Calculated properties

- single Mg atom on freestanding 1H-TaS₂ monolayer with one S vacancy in the top S layer, at the transition state for passing through: rev-vdW-DF2 height above the mid-plane of the sheet 0.04 Å, Bader charge of Mg 1.61 e, Hirshfeld moment on Mg 0.00 Bohr magnetons, M_tot 0 Bohr magnetons, shortest Mg–S interatomic distance 2.33 Å, shortest Mg–Ta interatomic distance 3.04 Å
- one tungsten atom on an unsupported 1T-phase TiS₂ monolayer with one sulfur vacancy on the upper side, where it lands from above: r2SCAN+rVV10 (remark: this method missed its lab check) height above the mid-plane of the sheet 1.72 Å
- one Ta adatom on free-standing monolayer h-BN with a Stone-Wales defect, at its deepest site: r2SCAN+rVV10 (remark: the atom heals the defect) height above the mid-plane of the sheet 2.29 Å, Bader charge of Ta 0.28 e, Hirshfeld moment on Ta 4.18 Bohr magnetons, M_tot 5 Bohr magnetons, shortest Ta–N interatomic distance 2.29 Å, shortest Ta–B interatomic distance 2.70 Å
- one Mn adatom on free-standing monolayer h-BN with a Stone-Wales defect, where it lands from below: r2SCAN+rVV10 (remark: this method missed its lab check; the atom heals the defect) height above the mid-plane of the sheet -3.45 Å
- single Ta atom on freestanding InSe monolayer with one Se vacancy in the top Se layer, at the transition state for passing through: r2SCAN+rVV10 height above the mid-plane of the sheet -0.55 Å, Bader charge of Ta 0.86 e, Hirshfeld moment on Ta 0.64 Bohr magnetons, M_tot 1 Bohr magnetons, shortest Ta–Se interatomic distance 2.64 Å, shortest Ta–In interatomic distance 2.76 Å
- one niobium atom on free-standing monolayer 1H-WS₂ with a vacancy of one tungsten and three of its sulfur neighbours (cut from the upper face), where it lands from below: r2SCAN+rVV10 (remark: this method missed its lab check) height above the mid-plane of the sheet -0.16 Å
- single Ca atom on defective monolayer h-BN (free-standing, single N vacancy), where it lands from above: r2SCAN+rVV10 (remark: this method missed its lab check) height above the mid-plane of the sheet 2.29 Å
- one Br atom on free-standing monolayer h-BN with a single N vacancy, the relaxed defect's two sides differ, and one is called the upper, at the transition state for passing through: r2SCAN+rVV10 height above the sheet's mid-plane -0.19 Å, Bader charge on Br -0.70 e, magnetic moment in the PAW sphere of Br 0.05 μB, distance d(Br–B) from the guest Br to the sheet's closest B 1.86 Å, displacement of the most displaced sheet atom 1.54 Å, deformation energy E_def of the sheet 4.57 eV
- one Ir atom on suspended single-layer h-BN with a 21.8° tilt GB made of 5-7 rings, N-N bonded, at its deepest site: r2SCAN+rVV10 height above the mid-plane of the sheet 1.97 Å, Bader charge of Ir 0.50 e, Hirshfeld moment on Ir 0.68 Bohr magnetons, M_tot 1 Bohr magnetons, shortest Ir–N interatomic distance 1.86 Å
- single Mo atom on free-standing 1L 1H-MoS₂ with one S vacancy in the upper face at ε = +4% (biaxial tension), at the transition state for passing through: r2SCAN+rVV10 (remark: the top is a crossing of two electronic states; a lower path may be missing) height above the mid-plane of the sheet -1.10 Å, Bader charge of Mo 0.98 e, Hirshfeld moment on Mo 0.56 Bohr magnetons, M_tot 2 Bohr magnetons, shortest Mo–S interatomic distance 2.30 Å, nearest-neighbor Mo-Mo distance 2.37 Å
- lone gold adatom on suspended monolayer 1H-TaS₂ with one oxygen dopant replacing an S atom of the upper face, at the transition state for passing through: rev-vdW-DF2 height above the mid-plane of the sheet -0.89 Å, Bader charge of Au -0.04 e, Hirshfeld moment on Au 0.00 Bohr magnetons, M_tot 0 Bohr magnetons, shortest Au–S interatomic distance 2.35 Å, shortest Au–Ta interatomic distance 2.93 Å
- one Sb atom on free-standing monolayer 1H-TaS2 with one S vacancy in the upper face, where it lands from above: rev-vdW-DF2 (remark: the same calculation in r2SCAN+rVV10 missed its lab check) height above the mid-plane of the sheet 2.27 Å
- one Na atom on free-standing monolayer 1H-WS2 with one S vacancy in the upper face, at the transition state for passing through: r2SCAN+rVV10 height above the mid-plane of the sheet -0.57 Å, Bader charge of Na 0.75 e, Hirshfeld moment on Na 0.02 Bohr magnetons, M_tot 1 Bohr magnetons, shortest Na–S interatomic distance 2.34 Å, shortest Na–W interatomic distance 2.41 Å
- one Ti atom on free-standing monolayer 1H-MoTe2 with O in place of one Te of the upper face, where it lands from below: r2SCAN+rVV10 (remark: this method missed its lab check) height above the mid-plane of the sheet -0.91 Å
- single Mo atom on freestanding 1H-NbS₂ monolayer with one S vacancy in the top S layer, where it lands from below: rev-vdW-DF2 (remark: the same calculation in r2SCAN+rVV10 missed its lab check) height above the mid-plane of the sheet -2.15 Å
- one K adatom on free-standing monolayer 1T-PtSe₂ with one Pt vacancy, at the transition state for passing through: r2SCAN+rVV10 (remark: the highest hop lies on one face, not in the crossing) height above the mid-plane of the sheet -2.67 Å, Bader charge of K 0.87 e, Hirshfeld moment on K 0.01 Bohr magnetons, M_tot 1 Bohr magnetons, shortest K–Se interatomic distance 3.38 Å, shortest K–Pt interatomic distance 3.40 Å